Crystal	Symmetry	System	Functional	Result
NbCo5	P-62m	-	DFT (PBEsol)	lowest optical-branch frequency at the BZ center (negative for an imaginary mode) 165.5 cm⁻¹
GaRu3NbTi	#38	-	PET-OMat-S (machine-learned potential)	lowest optical-branch frequency at the BZ center (negative for an imaginary mode) 120.3 cm⁻¹
In2Sc3YN6	#156	(10-10) biaxial strain, ε∥ = +4.5%, ε⊥ = 0	DFT (PBEsol)	lowest optical-branch frequency at the BZ center (negative for an imaginary mode) 50.67 cm⁻¹
L12 Rh3Ta	-	under uniaxial strain of -1.2% in the [001] direction	DFT (PBEsol)	lowest optical-branch frequency at the BZ center (negative for an imaginary mode) 130.3 cm⁻¹
Cu6TaTi2	#191	-	PET-MAD-S 1.6 (machine-learned potential)	lowest optical-branch frequency at the BZ center (negative for an imaginary mode) 41.32 cm⁻¹
Ru2NbTi	#123	[100], [001] shear strain component = +2.4%	DFT (PBEsol)	lowest optical-branch frequency at the BZ center (negative for an imaginary mode) 112.0 cm⁻¹
TaTiGe2Si2	C2/m	-	DFT (PBEsol)	lowest optical-branch frequency at the BZ center (negative for an imaginary mode) 133.9 cm⁻¹; electron-phonon coupling parameter 0.407; electron mean free path λ (300 K) 6.871 nm
VLiMgO4	#63	at 5 gigapascals	PET-OMAD-S+D3(BJ) (machine-learned potential)	lowest optical-branch frequency at the BZ center (negative for an imaginary mode) 101.7 cm⁻¹
1T-TiTe2	-	-	rev-vdW-DF2	lowest optical-branch frequency at the BZ center (negative for an imaginary mode) 99.17 cm⁻¹
MoPAs	#36	(001)-plane biaxial strain: -0.75%	MACE-MPA-0 (machine-learned potential)	lowest optical-branch frequency at the BZ center (negative for an imaginary mode) 127.8 cm⁻¹
Al3Rh2Mn	#123	(110)-plane biaxial strain: +2%	MACE-MPA-0 (machine-learned potential)	lowest optical-branch frequency at the BZ center (negative for an imaginary mode) 86.49 cm⁻¹
Au5W	#65	-	PET-OMAD-S (machine-learned potential)	lowest optical-branch frequency at the BZ center (negative for an imaginary mode) 56.97 cm⁻¹